First-principles data

We ran r2SCAN on Ba2AuScO4 (space group #123) and found that its average Bader volume of Ba is 24.4 Å3, its average Bader volume of Au is 31.1 Å3, its average Bader volume of Sc is 8.1 Å3 and its average Bader volume of O is 13.5 Å3.
When LiTiP2O7 (lithium titanium pyrophosphate) (space group #4) is calculated with r²SCAN+U, the average Bader volume of Li is 3.5 Å3, the average Bader volume of Ti is 8.2 Å3, the average Bader volume of P is 2.8 Å3 and the average Bader volume of O is 16.4 Å3.
We ran r²SCAN+rVV10 on C17H19ClN2O3 (space group #5) and found that its average Bader volume of C is 9.8 Å3, its average Bader volume of H is 5.3 Å3, its average Bader volume of O is 15.8 Å3, its average Bader volume of N is 10.7 Å3 and its average Bader volume of Cl is 36.0 Å3.
We ran r2SCAN on CaCu2O4 (space group #57) and found that its average Bader volume of Ca is 11.2 Å3, its average Bader volume of Cu is 9.7 Å3 and its average Bader volume of O is 12.3 Å3.
We ran r2SCAN on Ta7B4C4 (space group #71) and found that its average Bader volume of Ta is 11.5 Å3, its average Bader volume of B is 8.9 Å3 and its average Bader volume of C is 11.4 Å3.
When ZrCo4Au (space group #216) is calculated with r2SCAN, the average Bader volume of Zr is 12.8 Å3, the average Bader volume of Co is 12.1 Å3 and the average Bader volume of Au is 19.6 Å3.
We ran r²SCAN+U on Rb2MnF5 (space group P4/mmm) and found that its average Bader volume of Rb is 25.6 Å3, its average Bader volume of Mn is 7.4 Å3 and its average Bader volume of F is 15.6 Å3.
We ran r2SCAN on Ag2Zn3Al2 (space group C2/m) and found that its average Bader volume of Ag is 19.4 Å3, its average Bader volume of Zn is 16.1 Å3 and its average Bader volume of Al is 12.2 Å3.
We ran r2SCAN on BaTeF6 (space group #12) and found that its average Bader volume of Ba is 26.8 Å3, its average Bader volume of Te is 13.2 Å3 and its average Bader volume of F is 18.2 Å3.
When WO3 (tungsten trioxide) (space group #63) is calculated with r2SCAN, the average Bader volume of W is 9.0 Å3 and the average Bader volume of O is 15.0 Å3.
We ran r2SCAN on YbPtSn (space group #189) and found that its average Bader volume of Yb is 15.6 Å3, its average Bader volume of Pt is 26.6 Å3 and its average Bader volume of Sn is 22.4 Å3.
When Ni5O6 (space group C2/m) is calculated with r²SCAN+U, the average Bader volume of Ni is 8.1 Å3 and the average Bader volume of O is 10.9 Å3.
We ran r2SCAN on YCu2Zn2 (space group #139) and found that its average Bader volume of Y is 15.8 Å3, its average Bader volume of Cu is 17.6 Å3 and its average Bader volume of Zn is 16.0 Å3.
We ran r2SCAN on MnPd9Zn2 (space group #123) and found that its average Bader volume of Mn is 10.7 Å3, its average Bader volume of Pd is 15.8 Å3 and its average Bader volume of Zn is 11.2 Å3.
We ran r2SCAN on Ca4AuGa (space group C2/c) and found that its average Bader volume of Ca is 19.4 Å3, its average Bader volume of Au is 48.6 Å3 and its average Bader volume of Ga is 61.0 Å3.
We ran r2SCAN on Pd9CuAu2 (space group P4/mmm) and found that its average Bader volume of Pd is 15.1 Å3, its average Bader volume of Cu is 11.2 Å3 and its average Bader volume of Au is 17.1 Å3.
When Rh2CuAl3 (space group Cmmm) is calculated with r2SCAN, the average Bader volume of Rh is 22.8 Å3, the average Bader volume of Cu is 16.2 Å3 and the average Bader volume of Al is 5.7 Å3.
We ran r2SCAN on MgMoNi14 (space group #123) and found that its average Bader volume of Mg is 4.7 Å3, its average Bader volume of Mo is 12.9 Å3 and its average Bader volume of Ni is 11.4 Å3.
We ran r²SCAN+rVV10 on C16H20Cl2CuN4O10 (space group #2) and found that its average Bader volume of N is 12.8 Å3, its average Bader volume of H is 5.5 Å3, its average Bader volume of Cu is 10.8 Å3, its average Bader volume of C is 9.0 Å3, its average Bader volume of O is 16.1 Å3 and its average Bader volume of Cl is 5.4 Å3.
When K2NaCrO4 (space group #82) is calculated with r²SCAN+U, the average Bader volume of K is 20.0 Å3, the average Bader volume of Na is 8.9 Å3, the average Bader volume of Cr is 7.8 Å3 and the average Bader volume of O is 18.5 Å3.
When Sc2Zn3Ga (space group #25) is calculated with r2SCAN, the average Bader volume of Sc is 12.0 Å3, the average Bader volume of Zn is 19.2 Å3 and the average Bader volume of Ga is 21.4 Å3.
We ran r²SCAN+U on Sr2PuCl8 (space group C2/m) and found that its average Bader volume of Sr is 19.1 Å3, its average Bader volume of Pu is 18.1 Å3 and its average Bader volume of Cl is 33.0 Å3.
When BaMg6In4 (space group #187) is calculated with r2SCAN, the average Bader volume of Ba is 31.3 Å3, the average Bader volume of Mg is 9.4 Å3 and the average Bader volume of In is 49.1 Å3.
When AgCu2PuCl8 (space group #2) is calculated with r²SCAN+U+rVV10, the average Bader volume of Ag is 19.0 Å3, the average Bader volume of Cu is 13.7 Å3, the average Bader volume of Pu is 18.0 Å3 and the average Bader volume of Cl is 28.5 Å3.